Simulation summary

crystal; space group; functional; me* [m_e]
SnGe2SiS8; P2; LAK; 1.08
tetragonal AlAs₄In₄P; I-4m2, tetragonal; r²SCAN+D3(BJ)-ATM; 0.05